| crystal | symmetry | functional | remark | net magnetization [Bohr magnetons per atom] |
|---|---|---|---|---|
| CrPuO3 | No. 62 | r2SCAN+U | the magnetic order is undecided | 1.00 |
| Mn5O8 | No. 12 | HSE | - | 0.00 |
| Ta5B6 | No. 65 | r²SCAN | - | 0.00 |
| Sm4O4Se3 | No. 38 | r²SCAN | 4f moments left out | 0.00 |
| VSb4O12 | No. 1 | r2SCAN+U | the magnetic order is undecided | 0.06 |
| Mn2Fe3Al3 | Immm | r²SCAN | - | 0.00 |
| HfZr3C2 | No. 164 | r²SCAN | - | 0.00 |
| orthorhombic NdFeO3 | - | r2SCAN+U | 4f moments left out | 0.00 |
| orthorhombic LuAlO3 | - | HSE | - | 0.00 |
| NbV3O8 | No. 65 | HSE | the magnetic order is undecided | 0.33 |
| Li3Mg5GeSb3 | No. 160 | r²SCAN | - | 0.00 |
| CaSnSe2 | No. 123 | r2SCAN+rVV10 | - | 0.00 |